Computed values

r²SCAN+U predicts that AcFePuO6 [#149] has a net magnetization of 0.78 μB/atom.
r²SCAN gives GeNb3O6 [P63/mcm] an intensity reflection coefficient at 450 nm of 34 %, an intensity reflection coefficient at 550 nm of 29 %, an intensity reflection coefficient at 633 nm of 26 % and an intensity reflection coefficient at 650 nm of 26 %.